Calculated properties

Crystal	Space group	Case	Method	Result
Pd6AlSe2	#107	-	r²SCAN	root-mean-square Fermi velocity 0.36 ×10⁶ m/s; ħω_ln 8.9 meV; Allen–Dynes root-mean-square phonon frequency ω_2 12 meV; λ⟨ω²⟩ 72 meV²; phonon energy ħω where cumulative λ(ω) reaches λ/2 8.2 meV; maximum phonon energy 34 meV
KGaPH	#156	T/K = 600	r²SCAN	phonon thermal conductivity along the a axis 2.5 W/mK; κ_L along b 2.5 W/mK; lattice part of the thermal conductivity along c 1.6 W/mK